First-principles data

rev-vdW-DF2 predicts that the band of the O-H stretch of OH bonded to Hf (the highest in wavenumber of 3 such; one mode per cell) at the reacting site before the step Hf-O-H* + AlMe3 → Hf-O-AlMe2* + CH4 (earlier: HfCl4 binds at O-H and loses Cl as HCl, then H2O replaces the grafted group's Cl with OH, releasing HCl (three times)) on α-cristobalite SiO2(101) with 4.9 single silanols per nm² (1.6 nm² cell) (remark: such values missed their lab check in r2SCAN+rVV10) has a harmonic wavenumber of 3804 cm⁻¹.